Ir2ZrIn in Pmmm | r2SCAN | reflectance at 450 nm 52 % | reflectance at 550 nm 49 % | reflectance at 633 nm 49 % | reflectance at 650 nm 49 %
Ag4Zn4Ga in I4/mmm | r2SCAN | reflectance at 450 nm 77 % | reflectance at 550 nm 77 % | reflectance at 633 nm 79 % | reflectance at 650 nm 79 %